Computed values

We ran rev-vdW-DF2 on CoSi(100), Co/Si-terminated: cyclo[CH2CH2CH2CH2CH]* → cyclo[CH2CH2CH2CHCH]* + H* and found that its breaking C-H bond distance at the TS is 1.54 Å, its magnitude of the imaginary vibrational wavenumber at the saddle point, slab kept rigid is 798 cm-1, its q_ads(TS), net Bader charge is -0.17 e and its ΔE_ZPE‡ for the forward reaction is -0.13 eV.

We ran HSE06 on Cl migration by the interstitial mechanism in bixbyite In2O3 (space group Ia-3) (path: the lowest for long-range travel, charge -1) (remark: not checked against measurements) and found that its lowest eigenvalue of the saddle-point elastic dipole tensor relative to the orientation-averaged ground state (positive for lattice expansion) is -6.7 eV, its middle eigenvalue of ΔP = P_saddle − ⟨P_ground state⟩, with ⟨ ⟩ the average over orientations (positive for lattice expansion) is -4.0 eV and its largest principal value of the saddle-point elastic dipole tensor relative to the orientationally averaged ground-state dipole tensor (positive for lattice expansion) is 2.1 eV.

We ran PBEsol ΔSCF on r2SCAN+rVV10 geometries on a surface Si atom (bonded to 3 Si, and to Ta of the adsorbate; 0.3 Å below the adsorbate-free surface's top heavy atom) beside reacted TaCl5 (split into Cl4Ta (on Si) and Cl (on Si)) on adsorbate-free Si(100) with buckled Si-Si dimers in a p(2×2) arrangement (adsorbate coverage of 0.85 per nm²) (remark: its lab check passed, but had no case like this; other products may be lower) and found that its binding energy E_b of the silicon 2p3/2 level with respect to the vacuum level of the surface without adsorbates (calibrated to one measured line) is 104.42 eV and its ΔBE(Si 2p3/2) vs. the substrate peak is 0.08 eV.

When Al (space group Fm-3m) (stretched equally in all directions within (100), thickness unconstrained) is calculated with RPBE, the average in-plane true stress at 0.8% biaxial strain is 0.78 GPa, the average in-plane true stress at 2% biaxial strain is 1.83 GPa, the average in-plane true stress at 4% biaxial strain is 3.31 GPa, the average in-plane true stress at 6% biaxial strain is 4.67 GPa, the average in-plane true stress at 8% biaxial strain is 5.80 GPa and the average in-plane true stress at 8.7% biaxial strain is 5.94 GPa.

When benzotriazole adsorbed on amorphous SiO2 with 2.1 OSiMe3 and 2.1 OH per nm² (coverage 0.69 per nm², intact) is calculated with r2SCAN+rVV10 (remark: distant slab atoms move, so it may depend on the cell's size; one small patch, and a learned potential made the glass; the surface is metastable, as it has a lower form), the deformation energy of the surface is 0.11 eV, the molecular deformation energy on adsorption is 0.01 eV, the interaction term of the adsorption energy, with adsorbate and surface in their deformed geometries is -1.01 eV and the non-local van der Waals contribution to the adsorption energy is -0.49 eV.

When the etch step *Zr + *OH + HF(g) → *Zr-F + H2O(g) (HF turning OH into H2O; once the site has reacted with 1 HF) on pristine monoclinic ZrO2(001) (periodic surface cell, 1.07 nm² in area) is calculated with transition-state theory on ωB97M-V//r2SCAN+rVV10 (remark: not checked against measurements; a barrierless path may exist; a lower path may exist; the products lie above the transition state; the surface is metastable, as it has a lower form), the log10 of the rate of passing over the activation barrier in s⁻¹ per available site, gas reactant at 1 Torr, 250 °C is 4.0, the log10 of the rate of passing over the activation barrier in s⁻¹ per available site, gas reactant at 1 Torr, 600 °C is 3.4, the lg(k/s⁻¹) at 25 °C, reactant already adsorbed is 2.0, the lg(k/s⁻¹) at 250 °C, reactant already adsorbed is 6.7 and the lg(k/s⁻¹) at 600 °C, reactant already adsorbed is 9.2.

When the gas-phase dissociation B(vinyl)3⁺ → B(vinyl)2 + C2H3⁺ is calculated with ωB97M-V//ωB97X-D3(BJ) (remark: not checked against measurements), the fragmentation energy at 0 K is 4.10 eV.

We ran RPBE//r2SCAN+rVV10 on the reaction Mo(CO)6 → Mo(CO)5* + CO* on bare Pt(111) slab (1.07 nm² of surface per supercell) (remark: not checked against measurements; its electronic state is in doubt) and found that its adsorbed-product state energy with respect to the isolated reactants (with annealing of the surface) is -0.99 eV.

When the gas-phase dissociation InF(OH)2⁻ → InF(OH) + OH⁻ is calculated with ωB97M-V//ωB97X-D3(BJ) (remark: not checked against measurements), the fragmentation energy at 0 K is 3.41 eV.

When a neutral Mo atom interacting with a neutral Cd atom in vacuum (lowest-energy electronic solution found, classical scattering integral over the repulsive part of the pair potential, energy as E_CM) is calculated with scalar-relativistic MP2 (remark: not checked against measurements), the cross section for momentum transfer at an energy of 100 eV is 5.11 Å², the cross section for momentum transfer at an energy of 300 eV is 3.20 Å², the cross section for momentum transfer at an energy of 1000 eV is 1.83 Å² and the cross section for momentum transfer at an energy of 3000 eV is 0.996 Å².

We ran r²SCAN on boron at the coincidence-lattice interface of molybdenum (110) with the nitrogen-terminated (0001) face of WC-type TaN (Γ = 1/1.05 atoms/nm², 15:14 interface supercell, twisted by 0.4°, TaN lattice strained 1.4% and -0.7%) (remark: not checked against measurements; an idealized interface, with no sites tried inside the TaN; the fracture surfaces are metastable) and found that its free-surface segregation energy from an interstitial site in bulk Mo (negative if bound), solute on the Mo fracture surface is -2.75 eV.

When gaseous PtHCl3(CO) is calculated with ωB97X-D3(BJ), the net dipole moment is 4.11 D.